Calculated properties

r2SCAN meta-GGA run on polar orthorhombic (Pca21) HfO2 with Eu on 12.5% of the cation sites and compensating vacancies on 3.12% of the O sites, stress-free, one quasi-random Hf28Eu4O62 cell, uniform polarization reversal with the polar and spacer layers swapping roles (remark: the same calculation in r2SCAN+rVV10 missed its lab check; real films switch at far lower fields) finished: homogeneous-switching coercive field from the path's steepest slope, forward = 10.4 MV/cm, Ec,int from the path's maximum slope, backward direction = 2.2 MV/cm
harmonic transition-state theory on RPBE//rev-vdW-DF2 run on elementary step Si(CH3)3(OC(CH3)(CHC(CH3)(O)))* → Si(CH3)3* + acac* over Pt(111), acac: acetylacetonate (remark: the reactant is unbound in this method, so this means little) finished: lg(k_fwd/s⁻¹) at 200 °C = -6.4, lg(k_fwd/s⁻¹) at 300 °C = -3.3, lg(k_fwd/s⁻¹) at 400 °C = -1.1
DFT (PBEsol) run on OH-terminated α-cristobalite SiO2(101) with 4.9 single Si-OH groups per nm², band of the Si-O stretch of O bonded to Hf and Si (mixed with the Hf-O stretch of O bonded to Hf and Si; one mode per cell) at the reacting site before the step O-Hf(OMe)3* → O-HfH(OMe)2* + H2C=O (earlier: Hf(OMe)4 monomer binds at O-H and loses OMe as MeOH), 1.6 nm² cell (remark: not checked against measurements; rough, from few k-points) finished: in-plane IR intensity per cell (x + y) = 180 km/mol
LAK with a full core hole on r2SCAN geometries run on amorphous In-Ga-Zn oxide (In:Ga:Zn = 1:3:2), O atom (of a hydroxyl; neighbours Ga at 1.95 Å (which has 4 O), Zn at 2.00 Å (5 O), Zn at 2.22 Å (4 O); H at 1.003 Å; 1.0 Å from the defect) at interstitial H (charge +1; as a hydroxyl; nearest metals Ga at 2.3 Å, Zn at 2.4 Å, Zn at 2.5 Å, Zn at 2.7 Å and Ga at 2.9 Å) (remark: such values missed their lab check; a learned potential made the glass; includes a lasting rearrangement of the glass) finished: defect-induced shift of the same atom's O K-edge onset = 1.67 eV, centre-of-gravity shift of the O K-edge absorption spectrum with respect to the same atom in the defect-free cell = 1.37 eV
TASK run on Si dangling bond (backed by two Si and one O) with added S near the interface of SiO2 on Si0.75Ge0.25(001) strained to Si, 0.8 Å into the Si0.75Ge0.25 from interface 2 (remark: one site in one model; shallow levels aren't counted; a lower structure may be missing; the passivant also bonds to other atoms) finished: stable charge state q at EF = EV (Si0.75Ge0.25) = 1 e, charge state with the lowest formation energy for EF at the CBM of Si0.75Ge0.25 = -1 e
binary-encounter-Bethe (BEB) theory on G0W0 levels//ωB97X-D3(BJ) run on gaseous Zr(NMe2)2(OH), name: bis(dimethylamido)(hydroxo)zirconium (remark: not checked against measurements) finished: total electron-impact ionization cross section Q_ion(8 eV) = 0.685 Å², total electron-impact ionization cross section Q_ion(10 eV) = 1.77 Å², total electron-impact ionization cross section Q_ion(12 eV) = 3.08 Å², total electron-impact ionization cross section Q_ion(15 eV) = 5.70 Å², total electron-impact ionization cross section Q_ion(20 eV) = 11.1 Å², total electron-impact ionization cross section Q_ion(30 eV) = 18.5 Å²
rev-vdW-DF2 run on reaction MoO2(acac)2* + O* → MoO2(CH3C(O)CC(CH3)O)(acac)* + OH* on Mo(110) precovered with 9.1 O per nm², 1.75 nm² cell, acac: acetylacetonate (remark: this method missed its lab check on clean surfaces' barriers) finished: activation energy relative to the separately adsorbed reactants = 1.57 eV
vdW-DF2 run on N2H4(ads) on clean Al(111), coverage 0.91 per nm², intact finished: closest bonding distance of adsorbate N to surface Al = 2.16 Å